Calculated properties

A (100) slab of Co3Si (space group Pmmn, orthorhombic) (5.9 Å slab) was studied in PET-OMat-S (machine-learned potential), where its surface energy equals 1.88 J/m².
Within PBEsol, the (001) surface of RhNi4Cu4 (space group I4/mmm) (3.5 Å film) is found to have a surface energy of 2.28 J/m².
Within HSE06, a (001) slab of WUC2 (space group Pnma, orthorhombic) (5.5 Å slab) (remark: doubtful: it includes the strain energy of another functional's geometry) is found to have a surface energy of 3.33 J/m².
Within WC, the (0001) surface of Ni3AuBi8 (space group R-3) (3.7 Å film) (remark: doubtful: it includes the strain energy of another functional's geometry) is found to have a surface energy of 0.56 J/m².